Calculated properties

formula  symmetry  method  net spin moment [μB per atom]
orthorhombic SrNiF4  Cmc2_1, #36  PBE+U  0.00